DFT results

At the HSE level, a neutral P vacancy (site 2 of 3) in In8P3As5 (R3m) (48-atom cell, from the pure elements) (remark: doubtful: it includes the strain energy of another functional's geometry) shows an E$_{form}$ of 3.00 eV.